Simulation summary

When amorphous As31Se69 is calculated with r2SCAN+rVV10 (remark: a learned potential made the glass), the density d is 4.39 g cm⁻³.

We ran r2SCAN+rVV10 on amorphous Hf₀.₇₃Si₀.₂₇O₂ (remark: a learned potential made the glass) and found that its Cahill–Pohl κ_min at 300 K is 0.89 W/(m K), its high-temperature amorphous limit of thermal conductivity (Cahill–Pohl) is 0.99 W/(m K), its longitudinal acoustic velocity is 4.60 km s⁻¹ and its vT is 2.45 km s⁻¹.

When amorphous Si₀.₅₄K₀.₃Na₀.₁₆O₁.₃₁ is calculated with r2SCAN+rVV10 (remark: a learned potential made the glass; the cells have voids; this method failed its lab check; its conductivities tend to be low), the Allen–Feldman κ at 600 K is 0.693 W/(m K).

When amorphous La₀.₅Nb₀.₅O₂ is calculated with r2SCAN+rVV10 (remark: a learned potential made the glass), the mean Born charge of La is 4.39 e, the mean Born charge of Nb is 5.43 e and the mean Born charge of O is -2.46 e.

We ran r2SCAN with HSE06's shift on amorphous Si₀.₈₂Y₀.₁₁P₀.₀₇Ox (remark: a learned potential made the glass) and found that its calculated Tauc bandgap Eg is 6.836 eV and its real part of the refractive index at 633 nm is 1.514.

When amorphous Hf₀.₈₈Mg₀.₁₂O₁.₈₈ is calculated with r2SCAN+rVV10 (remark: a learned potential made the glass), the volumetric mass density is 8.929 g cm⁻³, the elastic modulus is 145.697 GPa, the average cation coordination number is 6.170, the bond length (mean) is 2.098 Å and the formation energy is -3.656 eV atom⁻¹.

When amorphous Hf74La26 oxynitride with 41% N is calculated with r²SCAN (remark: a learned potential made the glass), the static dielectric constant ε0 is 23.350.

When amorphous AlSiScOxNy (Al:Si:Sc = 60:25:15, O:N = 50:50) is calculated with r2SCAN+rVV10 (remark: a learned potential made the glass), the mean Born charge of Al is 2.73 e, the mean Born charge of N is -2.42 e, the mean Born charge of O is -2.10 e, the mean Born charge of Sc is 3.48 e and the mean Born charge of Si is 3.13 e.

We ran r²SCAN on W₀.₆₈Y₀.₂Al₀.₁₂ glass (remark: a learned potential made the glass; the alloy has partly unmixed; this method failed its lab check) and found that its total thermal conductivity λ at T = 100 K is 1.74 W/(m K), its total thermal conductivity λ at T = 150 K is 2.47 W/(m K), its total thermal conductivity λ at T = 200 K is 3.17 W/(m K), its total thermal conductivity λ at T = 250 K is 3.87 W/(m K), its total thermal conductivity λ at T = 400 K is 5.98 W/(m K) and its total thermal conductivity λ at T = 500 K is 7.40 W/(m K).

When amorphous Al₀.₅₁Si₀.₂₉Ca₀.₂O₁.₅₄₅ is calculated with r2SCAN+rVV10 (remark: a learned potential made the glass), the mean Born charge of Al is 2.63 e, the mean Born charge of Ca is 2.37 e, the mean Born charge of O is -1.75 e and the mean Born charge of Si is 3.08 e.

When amorphous Ge₀.₃₂As₀.₂Te₀.₂Se₀.₂₈ is calculated with r2SCAN+rVV10 (remark: a learned potential made the glass), the density d is 4.85 g cm⁻³.

We ran r2SCAN+rVV10 on amorphous Si₀.₈₅Y₀.₁₅O₁.₉₂₅ (remark: a learned potential made the glass) and found that its mean Born charge of O is -1.71 e, its mean Born charge of Si is 3.27 e and its mean Born charge of Y is 3.46 e.